Simulation summary

crystal & symmetry & system & functional & result \\
\hline
Zn3CdMg2O6 & #156 & (11-20)-plane biaxial strain: -1% & MACE-MPA-0 (machine-learned potential) & volume 10.4 Å^3/atom \\
InScY2N4 & #10 & (001)-plane biaxial strain: -1.6% & r2SCAN & hole conductivity effective mass (directional harmonic mean) 0.484 mₑ \\
AgCuAl & I4mm & at 16 GPa & PBEsol+D3(BJ) & electronic density of states near the Fermi level (within about 0.2 eV) 0.206 states/eV per atom; avg. Fermi velocity v_F 10.99 10⁵ m/s \\
Ca2Mn2SiO7 & P21 & - & PBE+U & volume 13.0 Å^3/atom \\